Calculated properties

1. intermetallic Mo4RhPt3 [Amm2]: OFR2 density of states within about 0.2 eV of the Fermi level 0.596 states/eV per atom
2. intermetallic Ru7Al [Fm-3m]: HSE06 hybrid DFT density of states within about 0.2 eV of the Fermi level 1.042 states/eV per atom